Simulation summary

When a 2D sheet of Te₂As₂Se (space group R-3m) (3 layers) is calculated with HSE06+D3, the CBM depth below vacuum is 4.0 eV.
When the (11-20) facet of Cs₅CuSb₂ (space group R-3m) (9.5 Å film) is calculated with LDA, the CBM depth below vacuum is 1.5 eV.
We ran PBEsol on a 2D sheet of ordered SnS₁.₂Se₀.₈ and found that its CBM depth below vacuum is 5.2 eV.
We ran HSE06 on the (11-20) surface of TlMnVCl6 (space group P312) (6.3 Å film) and found that its CBM depth below vacuum is 4.5 eV.
We ran r2SCAN+SOC on the (001) facet of PdBiTe (space group P2₁3) (6.6 Å film) and found that its CBM depth below vacuum is 4.4 eV.
When a 2D sheet of BiSbSeTe₂ is calculated with r2SCAN+D3(BJ), the CBM depth below vacuum is 4.3 eV.
We ran HISS on the (100) facet of MnAuO₃ (space group P2₁/m) (4.4 Å film) (remark: not the ground state) and found that its CBM depth below vacuum is 4.9 eV.
Measurements on CuInS2 (chalcopyrite, I-42d) find an electron affinity of 4.04 eV. We ran r2SCAN on the (100) surface of CuInS2 (space group Pnma) (12.8 Å film) and found that its CBM depth below vacuum is 4.8 eV.
We ran r2SCAN+rVV10 on the (001) facet of La₂CrO₆ (space group C2/c) (12.0 Å film) and found that its CBM depth below vacuum is 3.2 eV.
When the (10-10) facet of AgCuF₆ (space group R-3) (4.5 Å film) is calculated with HSE06, the CBM depth below vacuum is 8.0 eV.
We ran r2SCAN on the (11-20) surface of InAl4N2P3 (space group R3m) (7.3 Å film) and found that its CBM depth below vacuum is 4.1 eV.
We ran HSE06 on the (001) facet of WTiO₄ (space group P2₁) (15.2 Å film) and found that its CBM depth below vacuum is 5.5 eV.
When the (110) facet of Ga₂PBi (space group I-42d) (8.3 Å film) is calculated with PBEsol, the CBM depth below vacuum is 3.9 eV.
When a sheet of TiMn2S6 is calculated with HSE06, the CBM depth below vacuum is 5.3 eV.
We ran SCAN+rVV10 on the (100) facet of RuNbO₄ (space group P-42₁m) (9.6 Å film) and found that its CBM depth below vacuum is 6.4 eV.
We ran PBEsol on the (001) facet of YAgSe₂ (space group P-42₁m) (8.6 Å film) and found that its CBM depth below vacuum is 3.7 eV.